HfSeTe (P3m1, #156), at 1.5 GPa
functional: r²SCAN+D3(BJ)-ATM+SOC
density of states within about 0.2 eV of the Fermi energy: 0.201 states/eV per atom